Computed values

At the r²SCAN level, the (110) surface of MgCrVO4 (Imma) shows an E_ads(H2O) on a metal or metalloid ion of -0.79 eV, an E_ads(CO) on a metal or metalloid ion of -0.31 eV and a CO adsorption energy minus H2O adsorption energy on a metal/metalloid cation of 0.48 eV.
At the r²SCAN level, anatase titania (101) (I4_1/amd) (on: cation) shows an E_ads(H2O) on a metal or metalloid ion of -0.85 eV, an E_ads(NH3) on a metal or metalloid ion of -1.07 eV and a H2O adsorption energy minus NH3 adsorption energy on a metal/metalloid cation of 0.22 eV.
At the r²SCAN level, the (001) surface of TmMoO4Cl (C2/m) shows an E_ads(H2O) on a metal or metalloid ion of -0.97 eV, an E_ads(CO) on a metal or metalloid ion of -0.44 eV and a CO adsorption energy minus H2O adsorption energy on a metal/metalloid cation of 0.53 eV.
According to r²SCAN, the (10-14) surface of CoBO3 (R-3c) (on: cation) has an E_ads(H2O) on a metal or metalloid ion of -1.57 eV, an E_ads(NH3) on a metal or metalloid ion of -2.10 eV and a H2O adsorption energy minus NH3 adsorption energy on a metal/metalloid cation of 0.52 eV.
According to r²SCAN, AgVMoTeO8 (001) (C2) has an E_ads(H2O) on a metal or metalloid ion of -0.90 eV, an E_ads(NH3) on a metal or metalloid ion of -1.17 eV and a H2O adsorption energy minus NH3 adsorption energy on a metal/metalloid cation of 0.27 eV.
At the r²SCAN+U level, Y3WO7 (011) (Cmcm) shows an E_ads(H2O) on a metal or metalloid ion of -1.03 eV, an E_ads(NH3) on a metal or metalloid ion of -0.96 eV and a H2O adsorption energy minus NH3 adsorption energy on a metal/metalloid cation of -0.07 eV.
According to r²SCAN+U, Fe5O7 (010) (Cm) (remark: with the H2O split) has an E_ads(H2O) on a metal or metalloid ion of -1.82 eV.
According to r²SCAN+U, RbZn2VMoO8 (20-1) (P2_1/c) (on: cation) has an E_ads(H2O) on a metal or metalloid ion of -0.76 eV, an E_ads(NH3) on a metal or metalloid ion of -1.13 eV and a H2O adsorption energy minus NH3 adsorption energy on a metal/metalloid cation of 0.37 eV.
At the r²SCAN level, MgCoGaO4 (001) (Imma) (remark: with the H2O split) shows an E_ads(H2O) on a metal or metalloid ion of -1.58 eV and a CO adsorption energy minus H2O adsorption energy on a metal/metalloid cation of 0.15 eV.
At the r²SCAN level, Li2ZnPtTi2O8 (010) (P2_12_12_1) (on: cation) (remark: with the H2O split) shows an E_ads(H2O) on a metal or metalloid ion of -1.48 eV and a H2O adsorption energy minus NH3 adsorption energy on a metal/metalloid cation of 0.40 eV.
According to r²SCAN, the (110) surface of LiGaSi2O6 (P21/c) (on: cation) (remark: with the H2O split) has an E_ads(H2O) on a metal or metalloid ion of -1.54 eV and a H2O adsorption energy minus NH3 adsorption energy on a metal/metalloid cation of -0.22 eV.
At the r²SCAN+U level, the (01-12) surface of AlVO4 (P3121) (on: cation) (remark: with the H2O split) shows an E_ads(H2O) on a metal or metalloid ion of -2.61 eV and a H2O adsorption energy minus NH3 adsorption energy on a metal/metalloid cation of 0.04 eV.